First-principles data

We ran PET-OMat-S (machine-learned potential) on hexagonal WC (space group P-6m2) (-0.5% biaxial strain in the (0001) plane) and found that its lowest zone-centre optic mode frequency (negative when imaginary) is 572.6 cm-1.